First-principles data

Crystal	Symmetry	System	Theory	Remark	Result	experiment
SmRhH3	Cmcm	-	r²SCAN	-	formation energy from the elements -0.7 eV/atom	-
Ca3Ni2Ga3	Cmcm	(001) surface, sites: 1	RPA, on RPBE's structures	-	ΔE_ads of CO at the RPA level -1.40 eV	-
DyNiGe2	Cmcm	(131) surface	RPBE	-	RPBE molecular adsorption energy of H2 -0.11 eV	-
VTe2	P-3m1	-	r²SCAN+rVV10	-	formation energy from the elements -0.4 eV/atom	-
La2ZnNiO6	R-3, #148	-	r²SCAN	-	crystal density 7.19 g/cm3; ΔE vs. competing phases -34 meV per atom; atomisation energy per atom 5.65 eV/atom	-
indium trihydroxide	R-3, #148	(02-21) surface plane	r²SCAN	-	γ_surf 0.8 J/m²	-
Ca4Sn2O	I41/amd	neutral Ca vacancy, Ca-rich	r²SCAN+rVV10	-	defect formation energy 1.6 eV	-
Sc3C	R-3m	-	r²SCAN+rVV10	-	calculated band-gap energy 0.0 eV	-
Nb3GaSi	Pmc21, #26	(121) surface plane	the study of adsorption in HSE06+D4 (starting from r²SCAN's structures)	on one of two sides that nearly tie	adsorption energy of hydrogen from HSE06 with the D4 dispersion correction -1.498 eV	-
Li2CuIn2	R-3m	-	r²SCAN	-	formation energy from the elements -0.2 eV/atom	-
CaTa4O11	P6322, #182	-	r²SCAN	-	crystal density 7.58 g/cm3; ΔE vs. competing phases -13 meV per atom; atomisation energy per atom 7.29 eV/atom	density = 7.6 g/cm³ (X-ray density)
CrICl2	C2/m, #12	-	rev-vdW-DF2	-	formation energy from the elements -1.0 eV/atom	CrICl2 (phase not stated): formation enthalpy = -100 kcal/mol (298 K)
InGa3Sb4	P-43m, #215	(210) surface plane	r²SCAN+rVV10	-	γ_surf 0.8 J/m²	-
yttrium tungstate	C2/c, #15	-	HSE	-	calculated band-gap energy 5.2 eV	-
KAlTe2	I4/mcm, #140	-	r²SCAN+rVV10	-	crystal density 4.19 g/cm3; ΔE vs. competing phases -84 meV per atom; atomisation energy per atom 3.36 eV/atom	-
B3 magnesium monosulfide	-	copper at the magnesium position	r²SCAN, against HSE06's band edges	-	donor ionisation energy (EC − ED) 3.83 eV; acceptor level position above Ev 2.07 eV; deepest defect transition level, from the nearer of the VBM and CBM 2.07 eV; defect emission peak energy 2.08 eV; classical carrier capture barrier ΔEb 2.85 eV	-
Zr5NiSn3	P63/mcm, #193	(10-12) surface plane, spin polarization neglected	GGA-PBEsol	-	γ_surf 1.7 J/m²	-
MgCd2Te3	Cc, #9	neutral cadmium vacancy	r²SCAN+rVV10	-	net moment change per monovacancy (ΔM_vac) 0.00 μ_B	-
Lu2Be2SiO7	P-421m, #113	-	r²SCAN+rVV10	-	formation energy from the elements -3.5 eV/atom	-
Fe3CoAl4	P4/mmm, #123	-	GGA-PBEsol	-	K0 192 GPa	-
Mg8CrIr7F48	R-3, #148	-	HSE	-	calculated band-gap energy 0.5 eV	-
HfNiBi	Pmma, #51	-	r²SCAN+rVV10	-	magnetization M 0.0 μB per atom	-
La28FePd11	Cm, #8	-	r²SCAN	-	cell volume per atom 31 Å3/atom	-
PrIr2Si	I41/amd, #141	-	r²SCAN	4f moments left out	magnetization M 0.0 μB per atom	-